DFT results

CH3CH2I* → CH3CHI* + H* on Rh(111) precovered with 3.0 PF3/nm² (slab cell with a surface area of 1.01 nm²) was studied in harmonic transition-state theory on RPBE//rev-vdW-DF2 (remark: the barrier may be too high, as the path starts above the reactants' lowest state; only an estimate, as no saddle converged; may be too fast, as any rise to the separated fragments isn't counted; a reactant or product has no intact minimum; further bonds break past the saddle), where its 200 °C forward rate constant, log10(k/s⁻¹) equals -0.5, its 300 °C forward rate constant, log10(k/s⁻¹) equals 1.8 and its 400 °C forward rate constant, log10(k/s⁻¹) equals 3.4. Within harmonic transition-state theory on optB88-vdW//rev-vdW-DF2, bond cleavage in NH3* yielding NH2* and H* on the (10-15) facet of Ru after preadsorption of 1.8 C5H4Et per nm² (slab cell with a surface area of 1.69 nm²) (remark: the same calculation in rev-vdW-DF2 missed its lab check on clean surfaces' barriers) is found to have a 200 °C forward rate constant, log10(k/s⁻¹) of 4.4, a 300 °C forward rate constant, log10(k/s⁻¹) of 5.9, a 400 °C forward rate constant, log10(k/s⁻¹) of 6.9 and a log10 of the reverse rate constant in s⁻¹ at 300 °C, per site at unit coverages of -0.8. Within harmonic transition-state theory on r2SCAN+rVV10//rev-vdW-DF2, the reaction Cu(CF3C(O)CC(CF3)O)(cod)* → Cu(cod)* + CF3C(O)CC(CF3)O* on Al-terminated θ-CuAl2(001) (cod: 1,5-cyclooctadiene) (remark: the same calculation in rev-vdW-DF2 missed its lab check on barriers) is found to have a 200 °C forward rate constant, log10(k/s⁻¹) of 10.2, a 300 °C forward rate constant, log10(k/s⁻¹) of 10.6, a 400 °C forward rate constant, log10(k/s⁻¹) of 10.9 and a log10 of the reverse rate constant in s⁻¹ at 300 °C, per site at unit coverages of 5.0. the reaction Al(N(CH3)2)3Cl* → Al(N(CH3)2)3* + Cl* on Al-terminated NiAl(100) was studied in harmonic transition-state theory on optB88-vdW//rev-vdW-DF2 (remark: the same calculation in rev-vdW-DF2 missed its lab check on barriers; DFT didn't follow the whole path), where its 200 °C forward rate constant, log10(k/s⁻¹) equals 7.6, its 300 °C forward rate constant, log10(k/s⁻¹) equals 8.6, its 400 °C forward rate constant, log10(k/s⁻¹) equals 9.3 and its log10 of the reverse rate constant in s⁻¹ at 300 °C, per site at unit coverages equals 4.3. the TiI4* → TiI3* + I* step on Si-terminated C54-TiSi2(111) at an I precoverage of 5.9 nm⁻² (slab cell with a surface area of 1.36 nm²) was studied in harmonic transition-state theory on RPBE//rev-vdW-DF2 (remark: the layer has a lower arrangement that the search missed; the surface itself rearranges; only an estimate, as no saddle converged; may be too fast, as any rise to the separated fragments isn't counted; the reactant is unbound in this method, so this means little), where its 200 °C forward rate constant, log10(k/s⁻¹) equals -33.8, its 300 °C forward rate constant, log10(k/s⁻¹) equals -25.9 and its 400 °C forward rate constant, log10(k/s⁻¹) equals -20.3. Within harmonic transition-state theory on r2SCAN+rVV10//rev-vdW-DF2, the reaction SiN(CH3)2* → N(CH3)2* + Si* on Si/Ti-terminated Ti5Si3(0001) (remark: the same calculation in rev-vdW-DF2 missed its lab check on barriers; run without spin, with rev-vdW-DF2's change with spin added; the program warned about an electronic state) is found to have a 200 °C forward rate constant, log10(k/s⁻¹) of 2.5, a 300 °C forward rate constant, log10(k/s⁻¹) of 4.4, a 400 °C forward rate constant, log10(k/s⁻¹) of 5.8 and a log10 of the reverse rate constant in s⁻¹ at 300 °C, per site at unit coverages of 1.1. ligand release Al(N(CH3)2)Br* → AlBr* + N(CH3)2* on the Al-terminated D023 ZrAl3(110) slab was studied in harmonic transition-state theory on r2SCAN+rVV10//rev-vdW-DF2 (remark: the same calculation in rev-vdW-DF2 missed its lab check on barriers), where its 200 °C forward rate constant, log10(k/s⁻¹) equals 3.2, its 300 °C forward rate constant, log10(k/s⁻¹) equals 5.0, its 400 °C forward rate constant, log10(k/s⁻¹) equals 6.3 and its log10 of the reverse rate constant in s⁻¹ at 300 °C, per site at unit coverages equals 5.7. the reaction NH3* → NH2* + H* on Ir(211) precovered with 1.6 acac per nm² (1.82 nm² cell, acac: acetylacetonate) was studied in harmonic transition-state theory on optB88-vdW//rev-vdW-DF2 (remark: the same calculation in rev-vdW-DF2 missed its lab check on clean surfaces' barriers; the layer rearranges into a lower form than its reference; the layer has a lower arrangement that the search missed; counts from the reactant's rearranged layer; the search may have missed a lower arrangement of the layer), where its 200 °C forward rate constant, log10(k/s⁻¹) equals 2.1, its 300 °C forward rate constant, log10(k/s⁻¹) equals 4.0 and its 400 °C forward rate constant, log10(k/s⁻¹) equals 5.4. the elementary step CO2* → CO* + O* on the CO-precovered (3.0 per nm²) Si-terminated Mo3Si(110) surface (slab cell with a surface area of 1.35 nm²) was studied in harmonic transition-state theory on rev-vdW-DF2 (remark: this method missed its lab check on clean surfaces' barriers), where its 200 °C forward rate constant, log10(k/s⁻¹) equals 8.9, its 300 °C forward rate constant, log10(k/s⁻¹) equals 9.8, its 400 °C forward rate constant, log10(k/s⁻¹) equals 10.5 and its log10 of the reverse rate constant in s⁻¹ at 300 °C, per site at unit coverages equals -0.9. the elementary step H2* + O* → OH* + H* on RuAl(110) with mixed Al/Ru termination was studied in harmonic transition-state theory on r2SCAN+rVV10//rev-vdW-DF2 (remark: the same calculation in rev-vdW-DF2 missed its lab check on barriers; DFT didn't follow the whole path; the slab's lower magnetic state isn't used), where its log10 of the forward rate coefficient in s⁻¹ per surface site at 200 °C, for unit coverages of the reactants equals -3.5, its log10 of the forward rate coefficient in s⁻¹ per surface site at 300 °C, for unit coverages of the reactants equals -0.6, its log10 of the forward rate coefficient in s⁻¹ per surface site at 400 °C, for unit coverages of the reactants equals 1.4 and its log10 of the reverse rate constant in s⁻¹ at 300 °C, per site at unit coverages equals 1.2. CH3CH2CH2CH3* → CH3CH2CH2CH2* + H* on Al/Cu-terminated η2-CuAl(001) (axes b < c < a) was studied in harmonic transition-state theory on rev-vdW-DF2 (remark: this method missed its lab check on barriers), where its 200 °C forward rate constant, log10(k/s⁻¹) equals -1.7, its 300 °C forward rate constant, log10(k/s⁻¹) equals 0.6, its 400 °C forward rate constant, log10(k/s⁻¹) equals 2.3, its log10 of the reverse rate constant in s⁻¹ at 300 °C, per site at unit coverages equals 0.3 and its log10 of the reaction probability per incident gas molecule at 300 °C equals -11.4. Within harmonic transition-state theory on rev-vdW-DF2, SiHCl3(a) → SiHCl2(a) + Cl(a) on Si-terminated t-MoSi2(112) predosed to a coverage of 6.5 Br atoms/nm² (slab cell with a surface area of 1.24 nm²) (remark: this method missed its lab check on clean surfaces' barriers; the surface itself rearranges; the layer rearranges into a lower form than its reference; the layer has a lower arrangement that the search missed; the barrier may be too high, as the path starts above the reactants' lowest state; counts from the reactant's rearranged layer; the top may be too high, as its layer is in a higher form than the reactant's) is found to have a 200 °C forward rate constant, log10(k/s⁻¹) of -11.4, a 300 °C forward rate constant, log10(k/s⁻¹) of -7.4 and a 400 °C forward rate constant, log10(k/s⁻¹) of -4.6.